{"compound": "CaLaPtSi", "space_group": "Pm", "method": "DFT (r2SCAN)", "bulk elastic modulus [GPa]": 68}
{"compound": "Y3PdZn3Ge2", "space_group": "P-62m", "method": "DFT (PBEsol)", "bulk elastic modulus [GPa]": 93}
{"compound": "Zn2Ge2Sb3P", "space_group": "C2", "method": "PET-OMat-S (machine-learned potential)", "bulk elastic modulus [GPa]": 50}
{"compound": "RbMn4CrS8", "space_group": "Cm", "method": "SevenNet-l3i5 (machine-learned potential)", "bulk elastic modulus [GPa]": 1}
{"compound": "CoPdZrSi2", "space_group": "F222", "method": "DFT (r2SCAN)", "bulk elastic modulus [GPa]": 185}
{"compound": "TiCoNi2Si2", "space_group": "P2_1/m", "method": "DFT (PBEsol)", "bulk elastic modulus [GPa]": 208}
{"compound": "Zr3GeO8", "space_group": "P-43m", "method": "SevenNet-l3i5 (machine-learned potential)", "bulk elastic modulus [GPa]": 211}
{"compound": "Nb8Pd", "space_group": "Fmmm", "method": "DFT (PBEsol)", "bulk elastic modulus [GPa]": 191}
{"compound": "Mo2Rh2Pt5", "space_group": "C2/m", "method": "PET-MAD-S 1.6 (machine-learned potential)", "bulk elastic modulus [GPa]": 245}
{"compound": "AgBGeO4", "space_group": "I-4", "method": "MACE-MPA-0+D3(BJ) (machine-learned potential)", "bulk elastic modulus [GPa]": 115}
{"compound": "Fr2NiCl6", "space_group": "Fm-3m", "method": "DFT (PBEsol)", "bulk elastic modulus [GPa]": 11}
{"compound": "Sc3Ir2Co", "space_group": "Cmmm", "method": "PET-OMat-S (machine-learned potential)", "bulk elastic modulus [GPa]": 146}
{"compound": "NaCl-type indium arsenide", "method": "DFT (r2SCAN)", "bulk elastic modulus [GPa]": 73, "measured": "bulk modulus = 40.6 GPa (6-coordinate, high-pressure phase)"}
{"compound": "MgNi2In4", "space_group": "R-3m", "method": "MACE-MPA-0 (machine-learned potential)", "bulk elastic modulus [GPa]": 54}
{"compound": "V3Se2S2", "space_group": "Cm", "method": "MACE-MPA-0 (machine-learned potential)", "bulk elastic modulus [GPa]": 67}
{"compound": "In4Ga2ScAlO12", "space_group": "P1", "method": "MACE-MPA-0 (machine-learned potential)", "bulk elastic modulus [GPa]": 72}